Within r²SCAN, a neutral native Pt interstitial in tetragonal Sr₂RuPt₃Ge₄ (P4̄m2, tetragonal) (30 atoms per supercell, pure elements as reference) is found to have an energy of formation of 1.6 eV.
Within GGA-PBEsol, a (110) film of Hf2Au3 (about 7 Å thick, with Ag for the outermost Au) is found to have an electron work function of 4.4 eV.
Within GGA-PBEsol, the (100) surface of Co3Ni2O8 (C2/m) (4.4 Å film) (remark: doubtful) is found to have an electron work function of 5.6 eV.
A (100) film of TiMo2Al2 (about 10 Å thick (on the ordered crystal's own axes), with Co for the outermost Al) was studied in r²SCAN, where its density of states within about 0.2 eV of the Fermi energy equals 0.796 states/eV per atom, its spin polarisation of the electronic states near the Fermi level equals -8.68 % and its largest single-site spin moment (m_max) equals 1.834 Bohr magnetons.
Within GGA-PBEsol, the cubic Pu₃Ga (311) surface (Pm3̄m, cubic) (4.0 Å thick) (remark: not the ground state) is found to have a net spin moment of 4.6 μB per atom.
Zn at the Cu position in tetragonal AuCuIn (I4mm, tetragonal) (site fraction 1/9) was studied in r²SCAN, where its a-axis length equals 3.481 angstrom, its unit cell dimension c equals 8.531 angstrom, its mean dopant–neighbour distance over the 10 closest atoms equals 2.843 angstrom and its change in cell volume per atom equals 1.075 %.
The (110) surface of Cs2KInCl6 (Fm-3m) (7.7 Å film) was studied in r²SCAN, where its calculated E_g equals 4.2 eV.
Within HSE, neutral Ge on the Si site (site 1 of 5) in monoclinic Ge₇Si₅ (Pm, monoclinic) (Ge-rich case, periodic cell with 24 atoms) (remark: doubtful: it includes the strain energy of another functional's geometry) is found to have an energy of formation of 0.0 eV.
Within BEEF-vdW, hexagonal CaSb (P6₃/mmc, hexagonal) is found to have a formation energy of -0.9 eV/atom.
monoclinic Ba₂BiAs₅ (Cm, monoclinic) was studied in DFT-LDA, where its density of states within about 0.4 eV of the Fermi energy equals 0.184 states/eV per atom.
Within rev-vdW-DF2, a 2D sheet of monoclinic TiCl₂ (C2/m, monoclinic) (1 monolayer) is found to have a valence band maximum below the vacuum level of 4.9 eV.
monoclinic Hf₄ZrS₄Se₆ (Cm, monoclinic) was studied in r2SCAN+D3(BJ) (remark: doubtful), where its electron effective mass equals 0.64 mₑ.
Within HSE, the monoclinic Tl₂Cu₂ZrS₄ (010) surface (C2/m, monoclinic) (5.6 Å thick) is found to have a calculated E_g of 2.1 eV.
Within LDA+U, LiNbO3-type MgTiO₃ is found to have an electron effective mass of 1.59 mₑ.
Within r2SCAN+D3(BJ)-ATM, F at the O position (4-fold site) in triclinic Na₄MoN₂O₂ (P1̄, triclinic) (site fraction 1/8) is found to have a total magnetic moment per cell of 1 Bohr magnetons.
A neutral Cl vacancy (site 1 of 2) in Na3LuCl6 (R3) (30-atom cell, from the pure elements) was studied in DFT-LDA (remark: doubtful: it includes the strain energy of another functional's geometry), where its energy of formation equals 4.9 eV.
A neutral Sn interstitial in In3Sn5 (Pmmm) (32-atom cell, Sn-rich) was studied in HSE (remark: doubtful: it includes the strain energy of another functional's geometry), where its energy of formation equals 1.4 eV.
Neutral vanadium on the Pd site (site 2 of 4) in tetragonal V₂Pd₉Bi (P4/mmm, tetragonal) (24-atom simulation cell) was studied in r²SCAN, where its density of states within about 0.4 eV of the Fermi energy equals 0.736 states/eV per atom, its spin polarisation of the electronic states near the Fermi level equals 51.23 %, its total magnetic moment per cell equals 11.32 Bohr magnetons and its largest single-site spin moment (m_max) equals 2.206 Bohr magnetons.
Within MVS, the trigonal Zr₃TiAs₄ (112̄0) surface (P3m1, trigonal) (9.3 Å thick) is found to have an electron work function of 4.0 eV.
Within GGA-PBEsol, tetragonal SrMgZnGa₂ (I4̄m2, tetragonal) is found to have a bulk modulus B of 51 GPa.
Within N12, rhombohedral LaYSbBi (R3m, rhombohedral) is found to have a density of states within about 0.4 eV of the Fermi energy of 0.250 states/eV per atom.
Within HSE, Br substituting for N in rock-salt GaN (Fm-3m) (1 in 27) is found to have a calculated largest energy gap near the Fermi level of 1.284 eV. Experiment gives undoped GaN (wurtzite, P63mc) a band gap of 3.44 eV (300 K).
The (110) surface of Pd2B (Pnnm) (13.8 Å film) was studied in HSE, where its calculated E_g equals 0.0 eV.
A 2D sheet of rhombohedral Ag₂RhCl₆ (R3̄, rhombohedral) (1 monolayer) was studied in rVV10, where its formation energy equals -0.6 eV/atom.
The (111) surface of Ni8N (Fm-3m) (4.1 Å film) was studied in r²SCAN (remark: doubtful), where its net spin moment equals 0.4 μB per atom.
The (11-20) surface of Zr2Sn (P63/mmc) (10.0 Å film) was studied in HSE (remark: doubtful: it includes the strain energy of another functional's geometry), where its surface energy σ equals 1.5 J m⁻².
Within HSE, the hexagonal BaO (101̄0) surface (P6₃/mmc, hexagonal) (11.7 Å thick) is found to have a valence band maximum below the vacuum level of 3.5 eV. As measured, BaO (Fm-3m) has an ionisation energy of 5 eV (photoemission threshold).
Within r²SCAN, the monoclinic Ca₃Ir₂Ge₄ (010) surface (C2/m, monoclinic) (4.3 Å thick) is found to have an electron work function of 3.8 eV.
A neutral Sn-site vacancy in hexagonal Zr₅BSn₃ (P6₃/mcm, hexagonal) (36 atoms per supercell, pure elements as reference) was studied in MACE-MPA-0 (machine-learned potential), where its energy of formation equals 3.3 eV.
Within GGA-PBEsol, the tetragonal PtCu (001) surface (I4₁/amd, tetragonal) (3.8 Å thick) is found to have a density of states within about 0.2 eV of the Fermi energy of 1.235 states/eV per atom.
Within DFT-LDA, orthorhombic MgZn₂S₂Se (Imm2, orthorhombic) is found to have a ⟨ε_∞⟩ of 5.771 and an orientationally averaged refractive index in the long-wavelength limit of 2.402.
VCrFe4Pt18 (I4/mmm) was studied in PBEsol+DMFT (remark: not the ground state), where its largest lasting magnetic moment of any d shell in the paramagnetic regime equals 3.517 Bohr magnetons and its maximum instantaneous local moment of a d shell equals 3.756 Bohr magnetons.